NbSi₄Ti (space group P2₁/m, No. 11), (010) surface plane, film 3.6 angstroms in thickness; GGA-PBEsol; surface energy 1.87 J/m^2
NiPtSi₂ (space group P4mm, No. 99), (110) surface plane, film 6.9 angstroms in thickness; GGA-PBEsol; surface energy 0.99 J/m^2
AlAs₃In₂ (space group I-4m2, No. 119), (100) surface plane, film 6.3 angstroms in thickness; GGA-PBEsol; surface energy 0.67 J/m^2
MnP-type IrSi (space group Pnma, No. 62), (001) surface plane, film 9.4 angstroms in thickness; GGA-PBEsol; surface energy 2.49 J/m^2
AgCdSb (space group F-43m, No. 216), (110) surface plane, film 4.6 angstroms in thickness; GGA-PBEsol; surface energy 0.59 J/m^2
Pb₅S₃Se₂ (space group R-3m, No. 166), (11-20) surface plane, film 8.5 angstroms in thickness; GGA-PBEsol; surface energy 0.36 J/m^2
NbO₄V (space group I4₁md, No. 109), (110) surface plane, film 7.0 angstroms in thickness; r2SCAN+rVV10 (remark: doubtful: it includes the strain energy of another functional's geometry); surface energy 1.38 J/m^2
IrO₄W (space group P-42₁m, No. 113), (100) surface plane, film 4.6 angstroms in thickness; DFT-LDA (remark: doubtful: it includes the strain energy of another functional's geometry); surface energy 1.73 J/m^2